Calculated properties

DD-PBE0 on HSE06 geometries run on bixbyite In2O3 (space group Ia-3), substitutional Pd impurity at the In site, charge 0, spin 1/2, on the In site with 6 O at a mean 2.18 Å, about Ci symmetry, nucleus: In with 6 O at 2.13 to 2.23 Å, 3.32 Å from the atom with the most spin, mean of 2 alike finished: quadrupole coupling eQVzz/h of ¹¹⁵In = 124 MHz, net spin on the atom (in its Voronoi cell) = 0.000 electrons